When O5 S1 Ti1 [Pnma, No. 62] (biaxially strained by +0.8% in the (001) plane) is calculated with DFT (r2SCAN) (remark: doubtful), the electron effective mass is 1.12 m_e.

When h-BN (biaxially strained by -3% in the (0001) plane) is calculated with rev-vdW-DF2, the electron effective mass is 0.53 m_e.

We ran r²SCAN+D3(BJ) on ordered AlP₀.₅As₀.₅ [P3m1, No. 156] and found that its electron effective mass is 0.33 m_e.

We ran DFT-PBEsol on Ca2Mg2OF6 [Pmmn] (-2% biaxial strain in the (001) plane) and found that its electron effective mass is 0.51 m_e.

When ordered AlSe₀.₅S₀.₅ [P6̄m2, No. 187] is calculated with PBE+D3(BJ) (remark: doubtful: the k-points may have missed a band edge, or a crossing of bands), the electron effective mass is 0.81 m_e.

When SnPtS₄ (tin platinum sulfide) [P3m1, No. 156] (under biaxial strain of +1.6% in the (0001) plane, other dimensions fixed) is calculated with WC, the electron effective mass is 0.54 m_e.

When InAlSb2 [P3m1] (-1% biaxial strain in the (0001) plane) is calculated with DFT-PBEsol, the electron effective mass is 0.04 m_e.

We ran DFT (LDA) on ordered Cs₀.₆K₀.₄Cl [P4/mmm, No. 123] and found that its electron effective mass is 0.62 m_e.

We ran DFT (r2SCAN) on LaTaO4 [Cmmm] and found that its electron effective mass is 0.81 m_e.

When Ge2 Sb1 Sc1 Te5 [P3m1, No. 156] is calculated with DFT (LDA) (remark: doubtful), the electron effective mass is 0.26 m_e.

We ran r²SCAN+rVV10 on ordered As₂S₁.₅Te₁.₅ [R3m, No. 160] and found that its electron effective mass is 0.22 m_e.

We ran DFT (r2SCAN) on ordered In₀.₅Sc₀.₂₅Al₀.₂₅N [Cm, No. 8] (-2% [100] uniaxial strain) and found that its electron effective mass is 0.21 m_e.

We ran DFT (r2SCAN) on SnZnO₂ (tin zinc oxide) [P3m1, No. 156] and found that its electron effective mass is 0.61 m_e.

When Ga2 Mg1 S2 Se2 [C2, No. 5] (under biaxial strain of +2.25% in the (001) plane, other dimensions fixed) is calculated with DFT-PBE, the electron effective mass is 0.21 m_e.

When ordered W₀.₇₅Mo₀.₂₅O₃ [Cm, No. 8] (+2.4% [100] uniaxial strain) is calculated with DFT (r2SCAN) (remark: doubtful), the electron effective mass is 0.49 m_e.

When As1 B1 Ga1 Sb1 [R3m, No. 160] is calculated with DFT-PBEsol, the electron effective mass is 0.30 m_e.